RhSc/HfO2 interface; r²SCAN (remark: a learned potential made the glass; this method failed a lab check: effective work function on HfO₂); effective work function (EWF): 3.693 eV
AlB2(0001) (P6/mmm)/Mg2Sn(111) (Fm-3m); r²SCAN+rVV10; minimum atom–atom distance between film and substrate: 2.36 Å; interface dipole potential: 2.21 eV
film of Au(110) (Fm-3m) on YScO3(001) (Pnma); r²SCAN+rVV10 with HSE06 band edges (remark: this method failed a lab check: a barrier's change between two metals on one substrate); barrier height ΦBn: 4.25 eV; barrier height ΦBp: 2.06 eV
ZrPtGe(001) (Pnma)/BaMoO3(100) (Pm-3m); r²SCAN+rVV10; separation work: 2.20 J m⁻²; minimum atom–atom distance between film and substrate: 2.09 Å; contact potential difference Φ(ZrPtGe) − Φ(BaMoO3): 0.78 eV
AuGa on top of Ge(111); r²SCAN; specific interfacial energy: 0.57 J m⁻²
a-SiO2/largely crystalline HfO2 stack with a dipole layer of 50% Rb/50% Ta oxide; r²SCAN (remark: a learned potential made the glass); threshold-voltage change (ΔVTH): -1.180 V; added thickness: 3.109 Å; energy per cation with respect to the bulk crystalline oxide: -1.193 eV
zinc substituted for aluminum or gallium at the interface between Al0.25Ga0.75N and the GaN(0001) substrate, 2.85×10¹⁴ per cm²; HSE06; E(Ga site, bulk GaN) − E(main interface site): 0.00 eV; energy to move the dopant from the main interface site to the Ga site in the third atomic layer of GaN: 0.00 eV; energy of the Ga-site substitutional defect in the first atomic layer on the GaN side, relative to the primary interface site: 0.00 eV; E(Al site, bulk Al0.25Ga0.75N) − E(main interface site): 0.05 eV
film of ZrN(100) (Fm-3m) on Bi12GeO20(100) (I23); r²SCAN+rVV10 with HSE06 band edges (remark: this method failed a lab check: a barrier's change between two metals on one substrate); barrier height ΦBp: 3.13 eV
BiLuO3/BaZr0.75Ti0.25O3 heterostructure, strained to BaZr0.75Ti0.25O3 (001); a dielectric-dependent hybrid + SOC; valence band discontinuity ΔEv (positive if higher in BiLuO3): 1.064 eV; calculated band gap of BiLuO3: 3.557 eV; calculated band gap of BaZr0.75Ti0.25O3: 4.255 eV
amorphous Zr0.7Er0.3O1.85 on Si; dielectric-dependent PBE0 (remark: a learned potential made the glass; this method failed its lab check; 4f levels left out); calculated dielectric film band gap (Eg): 5.775 eV
I4/mmm TiAl3(001) on R-3m Sb2Te3(0001); r²SCAN+rVV10 (remark: this method failed a lab check: work of separation); separation work: 1.28 J m⁻²
film of YNi2(110) (Fd-3m) on AlAs(110) (F-43m); r²SCAN+rVV10 with HSE06 band edges (remark: this method failed a lab check: a barrier's change between two metals on one substrate); barrier height ΦBn: 1.07 eV; barrier height ΦBp: 0.91 eV
TaO2(100) (P42/mnm)/ZnS(0001)A (P63mc) [4H polytype]; r²SCAN+rVV10; minimum atom–atom distance between film and substrate: 1.97 Å; interface dipole potential: 0.08 eV
LaOF(100) (P4/nmm)/Ni(110) (Fm-3m); r²SCAN+rVV10 (remark: this method missed its lab check); out-of-plane electronic dielectric constant of the film: 3.55
CaIn2P2(10-10) (P63/mmc)/TlSbTe2(10-11) (R-3m); r²SCAN+rVV10; separation work: 0.46 J m⁻²; minimum atom–atom distance between film and substrate: 2.84 Å; interface dipole potential: -0.82 eV
W5Si3(110) (I4/mcm)/CdSe(11-20) (P63mc); r²SCAN+rVV10; minimum atom–atom distance between film and substrate: 2.42 Å; interface dipole potential: 0.13 eV
Dy on CdTe(110); r²SCAN with HSE06 band edges (remark: this method failed a lab check: a barrier's change between two contacts on one III–V crystal; this method failed a lab check: a barrier's change between two nitrides or other such compounds on Si or Ge; 4f levels left out); barrier height ΦBn: -0.12 eV; barrier height ΦBp: 1.37 eV
La0.6Ga0.4O1.5 on Si; r²SCAN with hybrid band edges (remark: a learned potential made the glass; this method failed its lab check); conduction band discontinuity ΔEc (positive if higher in La0.6Ga0.4O1.5): 1.257 eV; valence band discontinuity ΔEv (positive if higher in Si): 2.986 eV
ScP on top of AlGaN2(0001); r²SCAN with HSE06 band edges (remark: this method failed its lab check); barrier height ΦBn: 2.74 eV; barrier height ΦBp: 1.44 eV
Mg0.5Ta0.5O1.27N0.32 on 4H-SiC; dielectric-dependent PBE0 (remark: a learned potential made the glass); calculated dielectric film band gap (Eg): 4.863 eV
Cr(110) on In2O3(110) (bixbyite structure); r²SCAN+rVV10 with HSE06 band edges; barrier height ΦBn: -0.60 eV
Au2Bi on AlP(001); r²SCAN; specific interfacial energy: 0.56 J m⁻²
Fm-3m LaTe(100) on Pna21 MgSiN2(010); r²SCAN+rVV10 with HSE06 band edges (remark: this method failed a lab check: a barrier's change between two metals on one substrate); barrier height ΦBn: 2.18 eV; barrier height ΦBp: 3.40 eV
MoTe2 on WTeS; r²SCAN+rVV10; binding energy per unit area: 17.69 meV/Å²; interlayer distance: 3.602 Å; interface dipole energy: -0.126 eV